formula, system, method, remark, "log10 of the rate in s⁻¹, normalized per bond, at the equilibrium gas loading for 1 bar and 400 °C", "log10 of the rate in s⁻¹, normalized per bond, at the equilibrium gas loading for 1 bar and 900 °C"
"a-Si:H (10% H, H12Si108 cell)", "reaction Si-H + CH3OH → Si-OCH3 + H2 of one molecule with one Si-H bond, one selected 1.5 Å bond with a low TS, the attacked Si bonded to H at 1.50 Å and to Si at 2.35, 2.45 and 2.49 Å, the leaving H bonded to 1 Si", transition-state theory on r2SCAN+rVV10, not checked against measurements; a learned potential made the glass; other bonds change too; some cells of the glass have a lower form; counted from a lower form of the glass; no tunnelling or back reaction, -5.4, -1.3